[r²SCAN+rVV10] In2Tl3CsI6 in C2/m: average volume of cesium atoms by Bader partitioning = 39.2 Å³, average volume of thallium atoms by Bader partitioning = 34.5 Å³, average volume of indium atoms by Bader partitioning = 33.6 Å³, average volume of iodine atoms by Bader partitioning = 52.4 Å³
[r²SCAN+rVV10] HfTe2 in P63mc: rigidity modulus = 16.9 GPa, Young's modulus of elasticity = 41.9 GPa, Poisson coefficient = 0.24, calculated density = 7.65 g/cm^3, bulk modulus (K) = 24.3 GPa, universal anisotropy = 2.6
[r²SCAN] ZnAgPO4 in P21/c: m*_DOS (electrons) = 0.48 m0, effective density of states in the conduction band at 300 K = 8.4e+18 per cm³, energy difference between the first and second conduction bands = 1.04 eV, hole mass = 4.8 m0, hole DOS effective mass = 6.6 m0, effective density of states in the valence band at 300 K = 4.3e+20 per cm³
[r²SCAN] Mg3Ni4Ge4 in Immm: Ni-site V_zz = -2.25 ×10²¹ V/m², EFG asymmetry parameter η at the Ni site = 0.38, Ni quadrupolar coupling magnitude = 8.81 MHz, position of the highest-frequency peak in the nickel NQR spectrum = 4.51 MHz
[r²SCAN] WCrNiIr in Pmmm: interband ε_2 at 0.5 eV = 44, interband ε_2 at 0.75 eV = 38, interband ε_2 at 1 eV = 41, interband ε_2 at 1.25 eV = 41, interband ε_2 at 1.5 eV = 45, interband ε_2 at 2 eV = 42
[r²SCAN] InHfMg in P63/mmc: bare conduction-electron plasma energy E_p = 3.44 eV, minimum Drude plasma frequency over polarization directions = 2.18 eV, lowest plasmon frequency = 13.10 eV, solar absorptance at zero transmittance = 45 %, daylight transmission at 10 nm thickness = 19 %, spectral width of the indefinite-permittivity range = 0.00 eV
[r²SCAN+rVV10] Y5SbSe5 in C2/m: average net Bader charge per Y atom = 1.81 e, average net Bader charge per Sb atom = -1.86 e, average net Bader charge per Se atom = -1.44 e
[r²SCAN+rVV10] RbGeBr2Cl in P4/mmm: m_e* (∥ ab) = 0.14 m0, electron effective mass along c = 0.95 m0
[r²SCAN] ZnHf4C2N in R-3m: Fermi-level density of states g(E_F) in the presence of SOC = 0.23 per eV per atom, cohesive energy per atom with spin-orbit coupling (SOC) = 6.81 eV per atom
[r²SCAN] Np2MnN3 in Immm: (ρλ)_max (worst transport axis) = 60.0 ×10⁻¹⁶ Ω m², charge-current spin polarization P_j = 5 %
[r²SCAN+rVV10] C13H12Cl2FeN3O3 in P-1: energy above the hull (EAH) = 240 meV per atom, energy of cohesion = 4.97 eV per atom, calculated density = 1.78 g/cm^3
[r²SCAN] Al3GaZn3 in P63/m: cell volume per atom = 16 A^3/atom
[r²SCAN] Au2LaSrGe2 in Imm2: plasma energy ħω_p = 3.07 eV, RMS Fermi velocity = 4.21 ×10⁵ m/s, figure of merit ρ_0λ = 23.8 ×10⁻¹⁶ Ω m², min. plasma freq. = 2.90 eV, maximum plasma energy ħω_p = 3.21 eV, figure of merit ρλ along the optimal transport axis = 23.2 ×10⁻¹⁶ Ω m²
[r²SCAN] PtPdFe6 in Cmmm: Pd-projected spin moment magnitude from a calculation with spin-orbit coupling = 0.43 μB, Pt-projected spin moment magnitude from a calculation with spin-orbit coupling = 0.50 μB, total m_s (with SOC) = 18.38 μB per formula unit
[r²SCAN] BiPtCa in Pnma: plasma energy ħω_p = 3.37 eV, RMS Fermi velocity = 5.02 ×10⁵ m/s, figure of merit ρ_0λ = 23.1 ×10⁻¹⁶ Ω m², min. plasma freq. = 2.74 eV, maximum plasma energy ħω_p = 4.12 eV, figure of merit ρλ along the optimal transport axis = 16.1 ×10⁻¹⁶ Ω m²
[r²SCAN] Pd4Ag3Ga in I4/mmm: Pd-site V_zz = -3.81 ×10²¹ V/m², EFG asymmetry parameter η at the Pd site = 0.08, Pd quadrupolar coupling magnitude = 60.8 MHz, position of the highest-frequency peak in the palladium NQR spectrum = 18.2 MHz, Ga-site V_zz = -1.37 ×10²¹ V/m², EFG asymmetry parameter η at the Ga site = 0.00